Calculated properties

According to HSE06 on r2SCAN geometries, an O atom (bonded to 3 In and 1 Zn; 3.39 Å from the defect) at an O vacancy (charge 0; the missing O was bonded to 3 In; nearest metals In at 1.6 Å, In at 1.7 Å, In at 2.0 Å and In at 3.8 Å) in amorphous In-Zn-O with In:Zn = 5:1 (remark: such values missed their lab check; a learned potential made the glass; the sign means little, as η is near 1) has a ¹⁷O C_Q of 2.81 MHz.
At the ωB97M-V//r2SCAN+rVV10 with a CCSD(T) cluster correction level, the ligand transfer F* + SiHCl(CH3)2 → Cl* + SiHF(CH3)2, which hands Cl to a top Si atom (originally bonded to 3 N and 1 F) on β-Si3N4(0001) surface terminated with 6.0 F and 6.0 NH per nm² (1.50 nm² cell) (remark: r2SCAN+rVV10 missed its lab check on barriers) shows an activation barrier relative to the adsorbed state of 2.39 eV, an ETS − E_separated reactants of 1.82 eV, a reverse barrier height referenced to the adsorbed products of 2.08 eV and an Ea,overall (largest rise from any state to a later one, incl. desorption) of 2.39 eV.
At the PBEsol level, the band of the antisymmetric N-C stretch of CH3 bonded to N (mixed with the rock of CH3 bonded to N; the lower in wavenumber of 2 such; one mode per cell) at the reacting site after the step O-HfCl3* + Me2NNH2 → O-HfCl2(NHNMe2)* + HCl (earlier: HfCl4 binds at O-H and loses Cl as HCl) on α-cristobalite SiO2(101) with 4.9 single silanols per nm² (1.6 nm² cell) (remark: the product may have lower forms) shows a mean bond distance of the stretching bonds of 1.465 Å.
At the HSE06 level, the B–B complex (B_{Si}–B_{Si}) in 3C-silicon carbide (3C polytype, charge -1, spin 1/2, about Cs symmetry, nucleus: B with 4 C at 1.67 to 1.79 Å, part of the defect, 1.67 Å from the atom with the most spin) (remark: in a test radical the isotropic part was over 25% off the all-electron value) shows a principal ¹¹B hyperfine coupling constant of smallest magnitude of -16.7 MHz, a boron-11 HFC principal value (second largest in magnitude) of -20.6 MHz, a largest-magnitude principal value of the ¹¹B hyperfine tensor of -21.7 MHz and a core-polarization contribution to the ¹¹B isotropic hyperfine coupling constant of 1.46 MHz.
At the RPBE level, the C–Re complex (C_{S}–Re_{Mo}) in 2H-molybdenum disulfide (2H polytype, at the measured lattice, charge 0, Cs symmetry, local vibrational mode: the highest of 3) shows a ν_harm of 593 cm⁻¹.
According to ωB97M-V/SMD//B3LYP-D4 with 12 explicit outer waters, the reaction [La(H2O)9]³⁺ + SO4²⁻ ⇌ [La(SO4)(H2O)8]⁺ + H2O in aqueous solution (ligand, in any protonation state: sulfate) (remark: this method missed its lab check; the method's mean absolute error on like measurements is 2.5 log units) has a log stability constant (log₁₀ K) at 25 °C of 3.9 and a standard reaction free energy ΔG° at 25 °C of -22.5 kJ/mol.
According to harmonic transition-state theory on optB88-vdW//rev-vdW-DF2, the reaction Ru(C6H6)(chd)* → Ru(cyclo[CCHCHCHCHCH])(chd)* + H* on Ru(10-15) (chd: 1,3-cyclohexadiene) (remark: the same calculation in rev-vdW-DF2 missed its lab check on barriers; an adsorbate's ring lies on the surface, and has nearly left its metal) has a log10(kf/s⁻¹) at 200 °C of 11.2, a log10(kf/s⁻¹) at 300 °C of 11.6, a log10(kf/s⁻¹) at 400 °C of 11.8 and a lg(k_rev/s⁻¹) at 300 °C, site-normalised, unit coverages of -6.5.
At the HSE06 level, the Sc–vacancy complex (Sc_{Hf}–V_{O}) in ordered Hf0.5Zr0.5O2 in No. 7 (polar orthorhombic phase, Hf and Zr in alternate (001) planes, charge +2, spin 1/2, on the O site with 2 Hf and 1 Zr at a mean 2.11 Å, about C1 symmetry, nucleus: O with 1 Hf at 2.09 Å and 2 Zr at 2.10 to 2.16 Å, 2.6 Å from the atom with the most spin) shows a Np↑ − Np↓ in the atom's PAW sphere of 0.030 electrons.
According to PBEsol, the band of the Hf-O stretch of OH bonded to Hf and In (mixed with the In-O stretch of OH bonded to Hf and In; one mode per cell) at the reacting site after the step O-H* + HfCl4 → O-HfCl3* + HCl on hydroxylated bixbyite In2O3(111), with 3.4 bridging OH per nm² (1.8 nm² cell) (remark: the product may have lower forms) has a mean bond distance of the stretching bonds of 2.116 Å.
According to r2SCAN, H at an interstitial site in amorphous Sn-Zn oxide (Sn:Zn = 1:2 at. ratio) (mean over sites, Fermi level at the conduction band minimum, against ½H2) (remark: a learned potential made the glass; not checked against measurements; some of its traps are shallow in r2SCAN, and may ionise in a larger cell) has a formation energy in charge state -1 of 0.56 eV and an energy of formation at charge -1, taking only the hydride form for charge -1 of 1.15 eV.
According to PBEsol on r2SCAN geometries, Zr at an Ta site in a-Ir45Ta55 (mean over sites) (remark: not checked against measurements; a learned potential made the glass; only 2 sites gave a value) has a substitution energy with bulk Zr and bulk Ta as reference states of 0.33 eV.
At the r2SCAN level, an O vacancy with extra H and F, near the a-Al2O3/a-InGaZnO4 interface (5.1 Å into the amorphous Al2O3 from interface 1) (remark: one site in one model; a nearby site is lower; a lower state of another sort isn't counted; a lower structure may be missing; not checked against measurements) shows a ΔE of passivation exchanging atoms with molecular H2 and F2 (negative means exothermic), EF = midgap of amorphous InGaZnO4 of -6.01 eV and an energy of passivation by HF (exothermic if negative), Fermi level at gap centre of amorphous InGaZnO4 of -3.19 eV.
At the r2SCAN level, Na at the Σ5 (210)[001] symmetric tilt grain boundary in bcc Mo (one solute atom per 0.89 nm²) (remark: only its sign was checked against measurements) shows a Rice-Wang ΔW_sep per solute, most favorable free-surface site on either side of the fracture (< 0 embrittling) of -3.39 eV and an areal change in separation energy caused by the solute, for the most favorable site on either fracture surface of -0.61 J/m2.
At the rev-vdW-DF2//r2SCAN+rVV10 level, the reaction O-Zr(NEt2)3* + H2O → O-Zr(NEt2)2(OH)* + HNEt2 (co-reactant's ligand exchange; following O-H* + Zr(NEt2)4 → O-Zr(NEt2)3* + HNEt2; the grafted Zr is bonded to two O of the surface) on monoclinic ZrO2(-111) bearing 4.5 bridging OH per nm² (hydroxylated) (1.33 nm² cell) (remark: r2SCAN+rVV10 missed its lab check on barriers; other bonds change too; the barrier may be largely the molecule's release from another site) shows a reverse activation barrier Ea,r with respect to the adsorbed products of 0.93 eV.
According to r2SCAN molecular dynamics, one impact of a neutral 25 eV Cl atom on adsorbate-free amorphous InGaZnO4 (incident along the normal, on a line that passes 0.86 Å from O 2.0 Å below the top and 1.02 Å from Zn 2.0 Å below the top, slab at 0 K, depths below the host's highest atom, negative above it) (remark: one trajectory, not a mean; a learned potential made the glass) has a kinetic energy of the substrate at t = 0.8 fs of 0.00 eV, a kinetic energy of the substrate at t = 6.1 fs of 0.00 eV, a kinetic energy of the substrate at t = 11.5 fs of 0.01 eV, a kinetic energy of the substrate at t = 16.8 fs of 0.05 eV, a kinetic energy of the substrate at t = 22.5 fs of 0.81 eV and a kinetic energy of the substrate at t = 25.6 fs of 3.52 eV.
At the r2SCAN ΔSCF level, a Ga atom (with a share of the trapped electrons; neighbours O at 1.91, 1.92 and 1.96 Å; nearest metal Ga at 2.48 Å; 1.51 Å from the defect) at an O vacancy (charge 0; the missing O was bonded to 3 Ga; nearest metals Ga at 1.5 Å, Ga at 1.5 Å, Ga at 3.4 Å, Ga at 3.7 Å and Ga at 3.7 Å) in amorphous In-Ga-O with In:Ga = 1:5 (remark: not checked against measurements; a learned potential made the glass; includes a lasting rearrangement of the glass) shows a Ga 2p BE shift vs. mean Ga BE of the defect-free film of -0.44 eV.
According to r2SCAN with HSE06 band edges, an Au dopant on a Ti site (Au_{Ti}) in cubic strontium titanate in No. 221 (remark: a charge may not be stable) has a ZPL energy for hole capture by the 0 charge state of 1.99 eV, a Franck–Condon shift for hole capture at charge 0 of 1.07 eV, a mean phonon energy ħω for hole capture at q = 0 of 70 meV, a Huang–Rhys factor (lower bound) for hole capture in the 0 charge state of 15.2, a classical barrier height Eb for nonradiative h⁺ capture at q = 0 of 0.20 eV and a 300 K emission peak width (FWHM) for capture of a VBM hole by the 0 charge state of 0.69 eV.
At the r2SCAN level, vanadium-doped germanium (Fd-3m) with a substitutional dopant concentration of 6.8×10²⁰ cm⁻³ (1.56 at.%) (periodic array of neutral dopants, at the undoped r2SCAN lattice, no spin-orbit coupling, conduction band edge taken at L) (remark: not checked against measurements) shows a spin-down (minority) shift on doping of the lowest branch of the split conduction band edge of -0.019 eV, a spectral weight carried by the lowest level split from the bottom of the conduction band, for minority spin of 7 %, a doping-induced shift of the second-lowest level of the split conduction band edge (minority spin) of 0.069 eV, a spectral weight of the second-lowest CBM-derived level (minority spin) of 69 %, a shift on doping of the third-lowest level of the split conduction band edge (minority spin) of 0.345 eV and a w3 of the split conduction band minimum (minority spin) of 10 %.
At the PBE0-D3(BJ)//ωB97X-D3(BJ) level, the gas-phase ligand exchange ZrF4 + GeH4 → ZrHF3 + GeH3F (remark: not checked against measurements) shows a heat of reaction ΔH at 298 K of 168.0 kJ/mol.
According to HSE06, a Mn dopant on a Si site (Mn_{Si}) in zinc blende Si0.5Ge0.5 (an ordered alloy, charge -1, spin 2, about Cs symmetry, nucleus: Ge with 3 Si at 2.36 to 2.40 Å and 1 Mn at 2.47 Å, 2.47 Å from the atom with the most spin, mean of 2 alike) (remark: may be spin-contaminated; the isotropic part lacks core polarization) has a ⁷³Ge hyperfine principal value A1 (ordered by increasing magnitude) of 7.49 MHz, a principal HFCC A(⁷³Ge), intermediate in magnitude of 7.59 MHz and a principal ⁷³Ge HFCC of greatest magnitude of 10.2 MHz.
According to PBEsol on rescaled r2SCAN geometries, Ar bound to the Al vacancy in rhodium aluminide in No. 221 (Ar next to 8 Rh and 6 Al, including the vacancy's formation, Ar taken from Ar gas, removed Al referred to the pure element) (remark: not checked against measurements) has a solution energy E_sol excluding zero-point energy of 7.78 eV and a zero-point-corrected dissolution energy (zero-point term from r²SCAN) of 7.83 eV.
According to PBEsol, rock-salt-structured MgO with 2 Ge-for-Mg substitutions and 2 Mg vacancies among 16 formula units (lowest arrangement found, stress-free, space group P4mm, pseudocubic axes a ≤ b ≤ c) (remark: the same calculation in r2SCAN+rVV10 missed its lab check; functionals disagree on whether it's polar) has a soft phonon frequency for polarization along a of 128 cm⁻¹, a soft-mode frequency along the b axis of 315 cm⁻¹, a soft-mode frequency along the c axis of 315 cm⁻¹, a soft-mode share of the a-axis lattice permittivity of 0.61, a soft-mode dielectric strength normalised to the sum over all polar phonons (E ∥ b) of 0.11 and a Δε_soft/ε_ion along c of 0.11.
According to PBE0-D3(BJ)/SMD//B3LYP-D4, the aqueous cleavage of the Si-O bond of Si(OH)3-OAl(OH)3⁻ (a cluster model of a silicate of Al) by HF with H3O⁺ (3 further explicit waters, etchant at 1 mol/L, its parts already together, associative path) (remark: this method missed its lab check; includes the metal's uptake of water; the metal may hold too few waters; forms with a further bridge, which can be much lower, were left out) has a Gibbs free energy of the reactant complex relative to the separated reactants at 25 °C of -37.6 kJ/mol, a free energy of the Si–F bond-forming transition state TS1 relative to the isolated reactants at 25 °C of 10.2 kJ/mol, a G_rel of the 1st intermediate (adduct, T = 25 °C, referenced to separated reactants) of 3.0 kJ/mol and a relative Gibbs energy of TS2 (2 H transfers, 25 °C, separated reactants = 0) of -7.3 kJ/mol.
According to HISS + one-dimensional multiphonon theory with HSE06 coupling, the B–Ca complex (B_{Ga}–Ca_{Ga}) in wurtzite gallium nitride in No. 186 (net spin 2 μB at charge +1 and 1 μB at charge 0) (remark: the same atoms are lower as another defect; such values missed their lab check badly, and real capture can be far faster) has a direct NMP hole capture cross section, 300 K, charge state 0 of 1.2e-14 cm².